Simulation summary

DFT-r2SCAN run on rock-salt PbTe, +2.4% [111] uniaxial strain (remark: doubtful) finished: one-third of the trace of the high-frequency dielectric tensor = 22.49, static refractive index n(0) averaged over directions = 4.742; vs experiment: unstrained PbTe (Fm-3m): electronic permittivity 32.8 (low temperature), refractive index 5.7 (infrared)